Computed values

* Rb2LaYTe4 (space group P2/m, #10): PBEsol K_0 28 GPa